Computed values

Formula	Symmetry	System	Theory	Remark	Result
KAuBr₃	-	(100) slab, about 11 Å thick (on the ordered crystal's own axes)	HSE06 hybrid DFT	-	calculated E_gap 0.8 eV
Mn₂Ni₁₂AlCd	I4/mmm	-	DFT (PBEsol)	-	volume 11 Å³ per atom
ordered W₀.₇₅Mo₀.₂₅STe	Cm	-	rVV10	-	K0 43 GPa
Y₃Ni₂AuIn₃	P-62m	(10-10) surface, 13.0 Å film	AM05	doubtful: it includes the strain energy of another functional's geometry	γ_surf 1.5 J m-2
Mg₂PtPd₃	Cmmm	Bᵢ×, 36-atom cell	r2SCAN meta-GGA	-	near-Fermi-level density of states (DOS, window half-width ≈ 0.4 eV) 0.400 states/eV per atom
CdGeTeO₆	P312	(11-20) surface, 7.6 Å film	HSE06 hybrid DFT	-	CBM depth below vacuum 5.8 eV
HfMo₂O₈	C2/m	-	PET-MAD-S 1.6+D3(BJ) (machine-learned potential)	-	volume 15 Å³ per atom
Cu₄Zn₂TiGeS₈	Pm	-	DFT (PBEsol)	doubtful	CBM effective mass 1.68 m0
Sr₂CrNbO₆	C2/m	Oᵢ×, 30-atom cell, from the pure elements	DFT (PBEsol)	not the ground state	formation enthalpy 1.5 eV
MoCo₃Si₅	I-4m2	Ni_Co (next to 8 Si), 1 in 12	r2SCAN meta-GGA	-	near-Fermi-level density of states (DOS, window half-width ≈ 0.4 eV) 0.244 states/eV per atom
TiMoSiC₃	P3m1	C_Mo× (site 1 of 2), 48-atom cell, from the pure elements	r2SCAN meta-GGA	-	formation enthalpy 1.5 eV
Ba3O	Cmme	(110) surface, 6.0 Å film	DFT (PBEsol)	-	work function 2.2 eV
CoPt₆Ni₅	P4/mmm	Va_Ni× (site 3 of 3), 48-atom cell	r2SCAN+rVV10	-	near-Fermi-level density of states (DOS, window half-width ≈ 0.4 eV) 0.947 states/eV per atom; spin polarization P close to the Fermi level -59.35 %; M_tot per cell 35.51 Bohr magnetons; largest local spin magnetic moment μ_spin 2.318 Bohr magnetons
ordered Ga₀.₅Al₁.₅BAs₃	P3m1	Se_As (site 3 of 6), 1 in 24	r2SCAN meta-GGA	-	a-axis length 3.820 Å; cell parameter along the c axis 18.84 Å; mean dopant–neighbour distance over the 4 closest atoms 2.497 Å; relative change in volume per atom 0.299 %
PtAg₃	I4/mmm	-	MACE-MPA-0 (machine-learned potential)	without LO-TO splitting	highest Γ-point phonon frequency 161 cm⁻¹
ZnMoO4	-	Li substituting for Zn in a sheet, 1 in 6	HISS	doubtful	IP 9.6 eV